{"compound": "CdHg3Se2Te2", "space_group": "Cmm2", "method": "Stillinger-Weber (force field)", "lowest optical-branch frequency at the BZ center (negative for an imaginary mode) [cm-1]": 56.76}
{"compound": "Sb3P", "space_group": "P-1", "method": "r²SCAN+D3(BJ)", "lowest optical-branch frequency at the BZ center (negative for an imaginary mode) [cm-1]": 45.04}
{"compound": "Mg4STe3", "space_group": "Cm", "system": "under biaxial strain of -2% in the (001) plane", "method": "r2SCAN", "lowest optical-branch frequency at the BZ center (negative for an imaginary mode) [cm-1]": 41.42, "one-third of the trace of the high-frequency dielectric tensor": 4.792, "orientationally averaged refractive index in the long-wavelength limit": 2.189}
{"compound": "intermetallic BaSrPdGa", "space_group": "R3m", "system": "under 6 GPa", "method": "PBEsol", "lowest optical-branch frequency at the BZ center (negative for an imaginary mode) [cm-1]": 97.97}
{"compound": "CuV2O6 (copper vanadium oxide)", "space_group": "P-1", "system": "ε_[001] = +0.5%, uniaxial", "method": "HSE06", "lowest optical-branch frequency at the BZ center (negative for an imaginary mode) [cm-1]": 95.13}
{"compound": "Sc2InGaO6 (scandium indium gallium oxide)", "space_group": "P-3m1", "system": "ε_[0001] = -1%, uniaxial", "method": "r2SCAN", "lowest optical-branch frequency at the BZ center (negative for an imaginary mode) [cm-1]": 80.90}
{"compound": "intermetallic Pd2Zn3", "space_group": "P-3m1", "method": "PBEsol", "lowest optical-branch frequency at the BZ center (negative for an imaginary mode) [cm-1]": 100.8}
{"compound": "Ba2Y2O5", "space_group": "C2/m", "method": "r2SCAN", "lowest optical-branch frequency at the BZ center (negative for an imaginary mode) [cm-1]": 86.55, "mean κ_lat (T = 300 K) [W/m-K]": 4.778, "lattice thermal conductivity (κxx + κyy + κzz)/3 at 300 K with one isotope per element [W/m-K]": 4.786}
{"compound": "intermetallic Ba2HgIn", "space_group": "Fm-3m", "method": "PET-OMAD-S (machine-learned potential)", "lowest optical-branch frequency at the BZ center (negative for an imaginary mode) [cm-1]": 35.41}
{"compound": "CsRhSe2", "space_group": "R-3m", "method": "r2SCAN", "lowest optical-branch frequency at the BZ center (negative for an imaginary mode) [cm-1]": 59.30, "mean κ_lat (T = 300 K) [W/m-K]": 3.932, "in-plane (⊥ c) lattice thermal conductivity at 300 K [W/m-K]": 4.805, "κL along the c axis at 300 K [W/m-K]": 2.186, "lattice thermal conductivity (κxx + κyy + κzz)/3 at 300 K with one isotope per element [W/m-K]": 3.970}
{"compound": "intermetallic LaCuGa2", "space_group": "R-3m", "system": "constrained to the LaAuGa2 lattice", "method": "PET-OMAD-S (machine-learned potential)", "lowest optical-branch frequency at the BZ center (negative for an imaginary mode) [cm-1]": 65.28}
{"compound": "ZnSbI", "space_group": "Cmcm", "method": "rVV10", "remark": "doubtful: two programs disagree under rVV10", "lowest optical-branch frequency at the BZ center (negative for an imaginary mode) [cm-1]": 16.47}
{"compound": "NaCuC2 (sodium copper carbide)", "space_group": "P4/mmm", "method": "LDA+SOC", "lowest optical-branch frequency at the BZ center (negative for an imaginary mode) [cm-1]": 95.16}
{"compound": "Sc2YGaN4 (scandium yttrium gallium nitride)", "space_group": "C2/m", "system": "constrained to the Sc2InGaN4 lattice", "method": "r2SCAN", "lowest optical-branch frequency at the BZ center (negative for an imaginary mode) [cm-1]": 88.86, "one-third of the trace of the high-frequency dielectric tensor": 8.662, "orientationally averaged refractive index in the long-wavelength limit": 2.943}
{"compound": "Pb4GeSn3", "space_group": "Cmm2", "method": "HSE06", "lowest optical-branch frequency at the BZ center (negative for an imaginary mode) [cm-1]": 16.37}
{"compound": "CuAgGa2Br8", "space_group": "C2", "system": "at 4.5 GPa", "method": "r2SCAN", "lowest optical-branch frequency at the BZ center (negative for an imaginary mode) [cm-1]": 30.84, "one-third of the trace of the high-frequency dielectric tensor": 4.127, "orientationally averaged refractive index in the long-wavelength limit": 2.031}
{"compound": "CaO2", "space_group": "Immm", "method": "r2SCAN", "lowest optical-branch frequency at the BZ center (negative for an imaginary mode) [cm-1]": 235.3, "mean κ_lat (T = 300 K) [W/m-K]": 13.83, "lattice thermal conductivity (κxx + κyy + κzz)/3 at 300 K with one isotope per element [W/m-K]": 13.97}
{"compound": "Al3PBi2", "space_group": "P3m1", "method": "r2SCAN", "remark": "metallic, and in good metals electrons carry most of the heat; the lattice part leaves out scattering by electrons, so may be too high", "lowest optical-branch frequency at the BZ center (negative for an imaginary mode) [cm-1]": 34.69, "mean κ_lat (T = 300 K) [W/m-K]": 13.54, "in-plane (⊥ c) lattice thermal conductivity at 300 K [W/m-K]": 14.40, "κL along the c axis at 300 K [W/m-K]": 11.83, "lattice thermal conductivity (κxx + κyy + κzz)/3 at 300 K with one isotope per element [W/m-K]": 13.54}
{"compound": "L12 MnNi3", "space_group": "Pm-3m", "system": "ε_[001] = -1%, uniaxial", "method": "PET-OMat-S (machine-learned potential)", "lowest optical-branch frequency at the BZ center (negative for an imaginary mode) [cm-1]": 208.7}
{"compound": "SnGe2Si7", "space_group": "R3m", "method": "PET-OMat-S (machine-learned potential)", "lowest optical-branch frequency at the BZ center (negative for an imaginary mode) [cm-1]": 50.85, "mean κ_lat (T = 300 K) [W/m-K]": 30.26, "in-plane (⊥ c) lattice thermal conductivity at 300 K [W/m-K]": 38.64, "κL along the c axis at 300 K [W/m-K]": 13.50, "lattice thermal conductivity (κxx + κyy + κzz)/3 at 300 K with one isotope per element [W/m-K]": 34.33}
{"compound": "LiCuGa2Se4 (lithium copper gallium selenide)", "space_group": "I-42m", "system": "constrained to the LiCuAl2Se4 lattice", "method": "r2SCAN", "lowest optical-branch frequency at the BZ center (negative for an imaginary mode) [cm-1]": 70.60}
{"compound": "Pb3SnSSe3", "space_group": "Cm", "method": "PBEsol", "lowest optical-branch frequency at the BZ center (negative for an imaginary mode) [cm-1]": 39.79}
{"compound": "Bi3O4Br", "space_group": "P4/mmm", "method": "PBEsol+D3", "lowest optical-branch frequency at the BZ center (negative for an imaginary mode) [cm-1]": 53.63}
{"compound": "2H-SiGe", "method": "WC", "lowest optical-branch frequency at the BZ center (negative for an imaginary mode) [cm-1]": 65.46}